crystal; case; theory; remark; result
Rh(211) with adsorbed SiH3SiH2; -; optB88-vdW//rev-vdW-DF2; "the same calculation in rev-vdW-DF2 missed its lab check; some starts fell apart, so it may be short-lived"; formation energy w.r.t. SiH4(g) + H2(g) -2.47 eV
EtCOOH adsorbed on bare cubic TaN(100), distorted; coverage 0.65 per nm², intact; r²SCAN+rVV10; "the thin slab distorts; the surface is metastable, as it has a lower form; at best metastable, as a reacted form is lower in r2SCAN+rVV10"; "adsorption-induced deformation energy of the surface 0.39 eV; molecular deformation energy on adsorption 2.64 eV; interaction energy between the distorted adsorbate and distorted surface -5.18 eV; Ec^nl contribution to E_ads -0.46 eV"
Al2O3(0001) (α phase, clean surface); C atom (bonded to H and 2 C) of intact adsorbed thiophene, coverage = 0.73/nm2; PBEsol ΔSCF on r²SCAN+rVV10 geometries; its lab check passed, but had no case like this; C 1s core-electron binding energy (CEBE) from the adsorbate-free substrate's vacuum level on a scale anchored to one measured line 290.58 eV
β-Si3N4(0001) with 6.0 × 10^14 cm⁻² NH2 and 6.0 × 10^14 cm⁻² NH; "etch step (*N)SiF3 + HCl(g) + H2O(g) → *NH + H2O(g) + SiClF3(g) (HCl breaking the last Si-N back bond, with H2O as the proton's relay; once the site has reacted with 2 HF; the site also has a dative bond), surface area of 1.50 nm² per cell"; r²SCAN+rVV10; "other bonds change too; the reference surface relaxed to a lower form; the saddle covers only a later part of the step"; "Bader charge of the reacting Si atom in the activated complex 3.32 e; Bader charge of the reacting N atom in the activated complex -2.29 e; Bader charge of the reacting Cl atom in the activated complex -0.72 e; Bader charge of the reacting O atom in the activated complex -1.20 e"
adsorbed titanium atom on Si-terminated TiSi2(111) (C54 phase) in the presence of 8.8 preadsorbed Si atoms per nm²; in-plane cell area 1.36 nm²; rev-vdW-DF2; -; "net charge of the adsorbed species by Bader analysis 1.08 e; work function change upon adsorption, ΔΦ -0.26 eV; highest harmonic vibrational frequency of the adsorbate 290 cm-1"
a-InGaZnO4 (cooling rate 3 K/ps); "Ga atom (neighbours O at 1.87, 1.89, 1.93 and 2.01 Å; H at 1.71 Å; nearest metal Zn at 2.75 Å; 1.71 Å from the defect) at an O vacancy holding one H (charge +1; as H on metal; the missing O was bonded to 1 In, 1 Ga and 2 Zn; nearest metals Zn at 1.7 Å, Zn at 1.8 Å, Ga at 2.1 Å, In at 3.0 Å and Zn at 3.2 Å)"; LAK ΔSCF on r²SCAN geometries; "not checked against measurements; a learned potential made the glass; includes a lasting rearrangement of the glass; without the cell's charged background, about 0.2 eV higher per unit of positive charge"; Ga 2p BE shift vs. mean Ga BE of the defect-free film 0.24 eV
reaction MoO(PhEt)* → Mo(PhEt)* + O* on Mo(111); PhEt: ethylbenzene; rev-vdW-DF2; -; "molybdenum-oxygen distance in the activated complex (bond being broken) 3.56 angstrom; magnitude of the TS imaginary frequency with the slab atoms held fixed 103 cm-1; Q_ads^TS (Bader, net) -1.69 e; ZPE difference between transition state and initial state -0.02 eV"
vacancy-compensated Al-doped HfO2 (monoclinic, P21/c) with 6.25% Al on cation sites and 1.56% vacancies on O sites; in-plane cell vectors of the polar phase's (001) plane scaled by -2% biaxial strain, own orientation of lowest energy, one special quasi-random Hf30Al2O63 cell; DFT (r2SCAN); not checked against measurements; film energy relative to the polar orthorhombic phase (Pca2_1) film -47.0 meV per formula unit
amorphous In-Ga-Zn oxide (In:Ga:Zn = 3:1:1); "O atom (of a hydroxyl; neighbours In at 2.23 Å (which has 6 O), In at 2.31 Å (6 O), In at 2.32 Å (7 O); H at 0.981 Å; 0.98 Å from the defect) at interstitial H (charge -1; as a hydroxyl; nearest metals In at 2.5 Å, In at 2.6 Å, In at 2.7 Å, Zn at 2.8 Å and In at 2.8 Å)"; r²SCAN ΔSCF; "a learned potential made the glass; metals trap two of the electrons, and in HSE06 such forms are almost never as stable as charge +1; includes a lasting rearrangement of the glass; without the cell's charged background, about 0.2 eV higher per unit of positive charge"; O 1s BE shift vs. mean O BE of the defect-free film 1.17 eV
GaN (wurtzite), Be content 8.33% and Si content 8.33% of cation sites; 0 GPa, Ga40Be4Si4N48 quasirandom supercell, single configuration, one polar domain; DFT (r2SCAN); not checked against measurements; "C11 372 GPa; C12 131 GPa; C13 94 GPa; C33 398 GPa; C44 102 GPa"
wurtzite Al0.67Sc0.33N with Ga on 50% of the cation sites; stress-free, one quasi-random Ga24Sc16Al8N48 cell, lowest unconstrained path found for polarization reversal in 48 formula units; DFT (PBEsol); not checked against measurements; ferroelectric switching barrier 74.5 meV per formula unit
NiAl(110) (clean surface); "C atom (in C5MoO5; bonded to O and Mo; one of 5 alike) of reacted Mo(CO)6 (split into C5MoO5 (on Al and Ni) and CO (on Ni)), coverage = 1.08/nm2"; RPBE ΔSCF on r²SCAN+rVV10 geometries; "its lab check passed, but had no case like this; other products may be lower"; carbon 1s electron binding energy below the Fermi level after calibration against a single experimental peak 285.94 eV
gas-phase dissociation AlMe2(SiCl3)⁺ (rearranged) → AlMe(SiCl3)⁺ + CH3; -; ωB97M-V//ωB97X-D3(BJ); not checked against measurements; fragmentation energy at 0 K 1.75 eV
pseudomorphic Os film on Nb(110); -; RPBE; "the same calculation in r2SCAN+rVV10 missed its lab check on wetting; a stack has a lower form in a 2×2 cell"; "wetting energy per atom for monolayer 1 (relative to unstrained bulk metal, negative if wetting is favorable) 0.35 eV; formation energy per atom of monolayer 2 relative to the unstrained bulk metal 0.85 eV; formation energy per atom of monolayer 3 relative to the unstrained bulk metal 0.53 eV; excess surface energy of the monolayer-covered substrate over the bare substrate, bulk-metal reference 0.71 J m-2; mean adatom binding energy in the first ML, gas-phase atom reference (positive = bound) 7.25 eV; ΔE_bury per atom (first ML beneath one substrate layer) -0.26 eV"
adsorbate-free Ru (0001) facet; C atom (bonded to 2 H, O and C) of intact adsorbed BuOH, coverage = 0.99/nm2; PBEsol ΔSCF on r²SCAN+rVV10 geometries; not checked against measurements; core-level C 1s binding-energy shift (relative to C bonded to 2 H, O and C in gaseous BuOH, after adding the adsorbate-free surface's work function) -0.68 eV
Cl/Si0.5Ge0.5(100)-(2×1) at a coverage of one Cl on each dimer atom; "etch step (*Ge)(*Si)GeCl2 + HCl(g) → (*Si)GeCl3 + *GeH (HCl breaking the Ge-Ge back bond; once the site has reacted with 1 Cl2), at the Ge that starts bonded to Cl at 2.18, Cl at 2.27, Si at 2.44 and Ge at 2.52 Å, whose 2.52 Å bond breaks, 1.22 nm² cell"; transition-state theory on HSE06-D3(BJ)//r²SCAN+rVV10 with a ωB97M-V cluster correction; "r2SCAN+rVV10 missed its lab check on barriers; includes the strain of a crowded layer; one random arrangement of the alloy"; "log10 of the elementary-step rate per free surface site in s⁻¹ from the gas at p = 1 Torr and T = 25 °C -23.4; log10 of the elementary-step rate per free surface site in s⁻¹ from the gas at p = 1 Torr and T = 250 °C -11.8; log10 of the elementary-step rate per free surface site in s⁻¹ from the gas at p = 1 Torr and T = 600 °C -5.5; log₁₀ of the surface reaction rate constant k (s⁻¹) from the adsorbed state at 25 °C -16.8"